HSE06 predicts that trigonal HgCr2O7 in P32, no. 145 has a calculated least direct gap of 3.44 eV, a calculated band gap with spin-orbit coupling of 3.16 eV and a calculated least direct gap with spin-orbit coupling of 3.40 eV.
r2SCAN gives monoclinic Sc4CSeS2 in P2/m, no. 10 a bulk modulus of 109 GPa.